compound & space group & case & method & remark & result \\
\hline
RhCu$_{7}$ & No. 225 & neutral H interstitial defect, 32 atoms per supercell & LDA & - & D(E) averaged from about 0.4 eV below to about 0.4 eV above E$_{F}$ 0.422 states/eV per atom \\
(110)-oriented KAuC$_{2}$ surface & No. 123 & d$_{slab}$ = 12.0 Å & r²SCAN & - & γ$_{surf}$ 0.2 J m-2 \\
(11-20)-oriented ScAu$_{2}$Zn$_{2}$Ga surface & No. 164 & d$_{slab}$ = 8.9 Å & TM & - & electron work function 4.3 eV \\
(010)-oriented Au$_{7}$Zn$_{2}$Ga$_{2}$ surface & No. 44 & d$_{slab}$ = 18.5 Å & r²SCAN+SOC & - & theoretical E$_{g}$ 0.0 eV \\
(11-20)-oriented Ca$_{2}$LuSbO$_{6}$ surface & No. 148 & d$_{slab}$ = 8.6 Å & HSE06 & - & ionization potential 6.7 eV \\
(110)-oriented LaPt$_{3}$Al$_{2}$ surface & No. 63 & d$_{slab}$ = 12.7 Å & r²SCAN & - & electron work function 3.7 eV \\
LaScPd$_{2}$Ga$_{2}$ & No. 164 & - & HSE03+SOC & - & D(E) averaged from about 0.2 eV below to about 0.2 eV above E$_{F}$ 0.610 states/eV per atom \\
ScPd9Ag2 & P4/mmm & neutral Ag vacancy, 24-atom cell, from the pure elements & r²SCAN+SOC & doubtful: it includes the strain energy of another functional's geometry & E$_{form}$ 1.5 eV \\
NiAl$_{2}$O$_{4}$ & No. 141 & C on the Ni site, 1 out of 4 & r²SCAN & doubtful: it includes the strain energy of another functional's geometry & ΔE$_{sub}$ 3.4 eV \\
Sc$_{4}$Li$_{2}$AlGa$_{3}$ & No. 38 & - & r²SCAN & - & formation energy -0.4 eV per atom \\
(110)-oriented TiTa$_{2}$NbC$_{4}$ surface & No. 123 & d$_{slab}$ = 4.4 Å & HSE06 & doubtful: it includes the strain energy of another functional's geometry & γ$_{surf}$ 1.9 J m-2 \\
ScAgGa & P-6m2 & Pd substituting for Ag, 25% Pd & r²SCAN+SOC & - & D(E) averaged from about 0.4 eV below to about 0.4 eV above E$_{F}$ 0.546 states/eV per atom \\